Relaxed structures from a DFT study of Co on Al's site in AlN (P63mc)

They can include metastable forms, forms that only their symmetry keeps from distorting, and reference structures, such as a clean host or a free molecule. Many lattices were held, and may come from another functional. Learned potentials proposed many of the starting structures, and made any amorphous part.

A supercell with the defect (79 Al, 1 Co and 80 N atoms, charge +1, net moment 5 μB), relaxed in HSE06:
160
Lattice="-12.4285 0 0 6.2142 -5.3817 9.9579 -1.5536 13.4542 0" pbc="T T T"
Al -12.457 1.807 0.01
Al -9.293 1.807 0.01
Al -6.207 1.8 0.001
Al -3.114 1.8 0.001
Al -10.875 4.486 0.002
Al -7.765 4.488 0.001
Al -4.661 4.487 0.002
Al -1.557 4.487 0.001
Al -12.428 7.166 0
Al -9.321 7.172 0
Al -6.215 7.176 0.002
Al -3.108 7.172 0.001
Al -10.878 9.835 0.009
Al -1.55 9.834 0.009
Al -7.767 9.865 0.001
Al -4.662 9.864 0.002
Al -9.296 12.577 0.01
Al -6.214 12.56 0
Al -3.133 12.577 0.01
N -10.875 -0.897 1.896
N -7.767 -0.896 1.898
N -4.661 -0.896 1.899
N -1.554 -0.896 1.899
N -9.32 1.793 1.899
N -6.215 1.793 1.9
N -3.106 1.793 1.9
N -0.002 1.793 1.899
N -10.875 4.483 1.901
N -7.768 4.483 1.901
N -4.661 4.484 1.903
N -1.554 4.484 1.9
N -9.322 7.175 1.901
N -6.215 7.175 1.905
N -3.106 7.175 1.901
N 0 7.175 1.9
N -10.876 9.865 1.899
N -7.769 9.867 1.902
N -4.66 9.867 1.902
N -1.553 9.865 1.899
Al -10.875 0.931 2.496
Al -7.763 0.901 2.497
Al -4.66 0.899 2.491
Al -1.558 0.901 2.497
Al -9.32 3.595 2.492
Al -6.213 3.588 2.49
Al -3.107 3.589 2.491
Al -0.002 3.595 2.493
Al -10.875 6.278 2.49
Al -7.768 6.278 2.488
Al -4.66 6.277 2.488
Al -1.554 6.278 2.49
Al -9.317 8.965 2.491
Al -6.214 8.97 2.488
Al -3.112 8.965 2.491
Al 0 8.963 2.496
Al -10.846 11.644 2.496
Al -1.583 11.644 2.496
Al -7.762 11.659 2.492
Al -4.666 11.659 2.492
N -9.325 -1.791 4.383
N -6.215 -1.792 4.39
N -3.106 -1.792 4.391
N 0.003 -1.791 4.384
N -7.768 0.898 4.392
N -4.661 0.897 4.391
N -1.553 0.898 4.392
N 1.553 0.894 4.384
N -9.322 3.586 4.391
N -6.215 3.587 4.392
N -3.106 3.587 4.391
N 0 3.587 4.391
N -7.77 6.278 4.392
N -4.659 6.279 4.393
N -1.552 6.279 4.391
N 1.553 6.279 4.391
N -9.323 8.972 4.391
N -6.215 8.973 4.392
N -3.105 8.972 4.391
N 0 8.971 4.391
Al -7.767 -0.894 4.982
Al -4.661 -0.895 4.98
Al -1.555 -0.894 4.982
Al 1.553 -0.896 4.985
Al -9.32 1.794 4.982
Al -6.213 1.793 4.98
Al -3.108 1.794 4.981
Al -0.002 1.795 4.983
Al -7.768 4.481 4.974
Al -4.66 4.481 4.973
Al -1.553 4.484 4.979
Al 1.552 4.484 4.98
Al -9.325 7.176 4.974
Al -6.214 7.176 4.96
Al -3.104 7.176 4.974
Al 0 7.174 4.98
Al -7.77 9.869 4.975
Al -4.659 9.869 4.975
Al -1.552 9.866 4.981
Al 1.552 9.866 4.981
N -6.215 -3.589 6.881
N -3.107 -3.589 6.881
N 0.001 -3.586 6.879
N 3.106 -3.586 6.879
N -7.769 -0.899 6.88
N -4.66 -0.899 6.88
N -1.553 -0.898 6.88
N 1.554 -0.897 6.879
N -6.214 1.792 6.88
N -3.107 1.793 6.881
N 0.001 1.793 6.88
N 3.106 1.793 6.88
N -7.768 4.484 6.882
N -4.662 4.484 6.881
N -1.554 4.484 6.881
N 1.554 4.484 6.88
N -9.322 7.176 6.881
N -6.214 7.175 6.868
N -3.108 7.177 6.882
N 0 7.176 6.881
Al -7.767 6.279 7.427
Al -4.662 6.279 7.426
Al -6.214 8.968 7.427
Al -6.214 -1.791 7.466
Al -3.107 -1.791 7.466
Al 0.001 -1.792 7.471
Al 3.106 -1.792 7.471
Al -7.769 0.896 7.468
Al -4.66 0.896 7.468
Al -1.553 0.898 7.469
Al 1.553 0.898 7.472
Al -6.214 3.583 7.463
Al -3.104 3.586 7.465
Al 0 3.587 7.469
Al 3.104 3.586 7.466
Al -1.552 6.277 7.464
Al 1.551 6.277 7.464
Al -3.103 8.973 7.463
Al 0 8.971 7.467
Al 3.103 8.973 7.463
N -4.661 -4.476 9.363
N -1.551 -4.482 9.367
N 1.554 -4.485 9.368
N 4.657 -4.482 9.367
N -6.212 -1.796 9.368
N -3.108 -1.796 9.369
N 0 -1.792 9.371
N 3.107 -1.792 9.37
N -4.66 0.896 9.369
N -1.554 0.898 9.37
N 1.553 0.899 9.371
N 4.66 0.897 9.369
N -6.214 3.585 9.367
N -3.109 3.591 9.369
N 0 3.589 9.371
N 3.109 3.591 9.369
N -7.775 6.276 9.363
N -4.654 6.276 9.363
N -1.557 6.278 9.368
N 1.557 6.278 9.368
Co -6.215 7.176 9.953

A supercell with the defect (79 Al, 1 Co and 80 N atoms, charge +1, net moment 3 μB), relaxed in HSE06:
160
Lattice="-12.4285 0 0 6.2142 -5.3817 9.9579 -1.5536 13.4542 0" pbc="T T T"
Al -12.452 1.808 0.01
Al -9.297 1.808 0.011
Al -6.206 1.802 0.002
Al -3.115 1.802 0.001
Al -10.874 4.485 0
Al -7.763 4.488 0.002
Al -4.662 4.487 0.004
Al -1.558 4.488 0.001
Al -9.317 7.167 0
Al -6.214 7.174 0.003
Al -3.111 7.168 0.002
Al -10.87 9.829 0.003
Al -1.559 9.827 0.003
Al -7.764 9.863 0.001
Al -4.665 9.863 0.001
Al -9.285 12.576 0.009
Al -6.214 12.561 0
Al -3.144 12.576 0.009
N -10.876 -0.884 1.863
N -7.756 -0.892 1.899
N -4.661 -0.894 1.9
N -1.565 -0.891 1.899
N -9.311 1.802 1.902
N -6.212 1.796 1.901
N -3.109 1.797 1.9
N -0.01 1.802 1.9
N -10.875 4.483 1.901
N -7.764 4.487 1.904
N -4.661 4.486 1.905
N -1.556 4.487 1.9
N -9.319 7.172 1.903
N -6.214 7.175 1.907
N -3.109 7.173 1.903
N 0 7.173 1.899
N -10.872 9.857 1.895
N -7.767 9.866 1.903
N -4.661 9.866 1.903
N -1.556 9.857 1.895
Al -7.759 0.904 2.496
Al -4.66 0.9 2.492
Al -1.562 0.904 2.495
Al -10.875 0.95 2.47
Al -9.317 3.6 2.493
Al -6.212 3.59 2.494
Al -3.108 3.591 2.493
Al -0.004 3.6 2.492
Al -10.874 6.278 2.49
Al -7.765 6.279 2.495
Al -4.662 6.277 2.495
Al -1.555 6.278 2.491
Al -9.312 8.96 2.492
Al -6.214 8.968 2.493
Al -3.116 8.961 2.492
Al 0 8.961 2.491
Al -10.83 11.636 2.467
Al -1.599 11.637 2.468
Al -7.757 11.658 2.494
Al -4.671 11.658 2.494
N -9.331 -1.787 4.36
N -6.215 -1.794 4.392
N -3.106 -1.795 4.392
N 0.009 -1.787 4.361
N -7.767 0.898 4.39
N -4.66 0.897 4.392
N -1.554 0.898 4.389
N 1.553 0.89 4.365
N -9.322 3.588 4.392
N -6.214 3.588 4.397
N -3.107 3.588 4.394
N 0 3.588 4.39
N -7.768 6.28 4.401
N -4.661 6.28 4.401
N -1.554 6.28 4.393
N 1.554 6.28 4.392
N -9.322 8.972 4.393
N -6.214 8.969 4.399
N -3.106 8.972 4.393
N 0 8.97 4.386
Al -7.767 -0.894 4.973
Al -4.66 -0.896 4.982
Al -1.554 -0.893 4.974
Al 1.553 -0.894 4.978
Al -9.32 1.793 4.974
Al -6.212 1.793 4.981
Al -3.108 1.794 4.981
Al -0.003 1.795 4.975
Al -7.768 4.482 4.98
Al -4.659 4.482 4.98
Al -1.553 4.484 4.981
Al 1.552 4.485 4.98
Al -9.325 7.176 4.979
Al -6.214 7.175 4.979
Al -3.104 7.176 4.98
Al 0 7.174 4.979
Al -7.768 9.867 4.981
Al -4.66 9.867 4.981
Al -1.55 9.866 4.973
Al 1.55 9.866 4.972
N -6.213 -3.591 6.888
N -3.108 -3.591 6.888
N 0.001 -3.583 6.872
N 3.106 -3.583 6.871
N -7.772 -0.901 6.872
N -4.66 -0.899 6.881
N -1.55 -0.9 6.873
N 1.554 -0.897 6.871
N -6.215 1.79 6.881
N -3.106 1.791 6.88
N 0.003 1.791 6.873
N 3.103 1.79 6.873
N -7.769 4.482 6.888
N -4.66 4.482 6.888
N -1.552 4.484 6.881
N 1.553 4.484 6.88
N -9.322 7.176 6.888
N -6.214 7.171 6.9
N -3.106 7.176 6.888
N 0 7.178 6.879
Al -7.775 6.273 7.446
Al -4.653 6.273 7.446
Al -6.215 -1.79 7.467
Al -3.105 -1.79 7.468
Al 0.002 -1.792 7.47
Al 3.105 -1.792 7.47
Al -7.77 0.895 7.465
Al -4.659 0.895 7.469
Al -1.551 0.895 7.465
Al 1.552 0.896 7.47
Al -6.214 3.58 7.466
Al -3.101 3.582 7.468
Al 0.001 3.585 7.468
Al 3.1 3.582 7.466
Al -1.548 6.276 7.468
Al 1.548 6.276 7.468
Al -6.214 8.97 7.457
Al -3.101 8.974 7.468
Al 0 8.973 7.464
Al 3.102 8.974 7.467
N -4.66 -4.464 9.395
N -1.547 -4.479 9.369
N 1.554 -4.483 9.366
N 4.654 -4.479 9.368
N -6.216 -1.791 9.367
N -3.104 -1.792 9.369
N 0.002 -1.791 9.369
N 3.105 -1.79 9.368
N -4.659 0.896 9.37
N -1.551 0.896 9.367
N 1.552 0.896 9.369
N 4.658 0.897 9.366
N -6.214 3.584 9.368
N -3.102 3.583 9.369
N 0 3.585 9.369
N 3.102 3.582 9.367
N -7.807 6.266 9.391
N -4.624 6.268 9.391
N -1.548 6.277 9.369
N 1.548 6.277 9.368
Co -6.215 7.131 9.887
Al -6.214 1.783 9.957
